Formula; Case; Functional; Remark; Initial-state chemical shift of the O 1s binding energy from its mean in the defect-free film [eV]; Initial-state oxygen 1s core-electron binding energy minus that of the same atom without the defect [eV]
InGaZnO4 (amorphous); "O atom (bonded to 1 In, 1 Ga and 2 Zn; 3.08 Å from the defect) at interstitial H (charge -1; as a hydroxyl; nearest metals Ga at 2.4 Å, Zn at 2.6 Å, In at 2.8 Å, Ga at 3.1 Å and Zn at 3.3 Å)"; r²SCAN; "not checked against measurements; a learned potential made the glass; metals trap two of the electrons, and in HSE06 such forms are almost never as stable as charge +1; includes a lasting rearrangement of the glass; without the cell's charged background, about 0.2 eV higher per unit of positive charge; with the core hole its sign may differ"; 0.50; 0.02